DFT results

LDA predicts that a 2D form of cadmium(II) chloride [R3̄m] (2 layers) has a mean electron effective mass of 0.38 m_e.
WC gives GaAl₃SbAs₃ [Pm] (remark: doubtful: the gap is so narrow that the bands may be inverted) a mean electron effective mass of 0.07 m_e.
PBEsol predicts that Cs₄HfZrI₈Br₄ [C2/m] (remark: doubtful) has a mean electron effective mass of 1.11 m_e.
PBE predicts that NaLiTa₂O₆ (sodium lithium tantalum oxide) [R3] has a mean electron effective mass of 0.90 m_e.